Computed values

Q: What does optB88-vdW//r2SCAN+rVV10 give for the reaction Ru(chd)(CO)3 → Ru(chd)(CO)2* + CO* (Ru(chd)(CO)3 = tricarbonyl(1,3-cyclohexadiene)ruthenium) at a full inhibitor layer of 3-hexyne (bound by hexyne → C6H9* + ½ H2; 3.2 per nm²), less one molecule per cell, on clean (0001) surface of ruthenium (1.57 nm² supercell) (remark: not checked against measurements; other bonds change too; the inhibitors move aside, over an unknown barrier)?
A: The energy of the adsorbed products relative to the separated reactants is -2.01 eV.

Task: estimate the optB88-vdW//rev-vdW-DF2 result for the surface reaction CH$_{3}$CCH$_{2}$* + O* ⟶ CH$_{3}$CCH* + OH* on the Mo(110) slab (remark: not checked against measurements).
Answer: energy of reaction with all species adsorbed separately -0.06 eV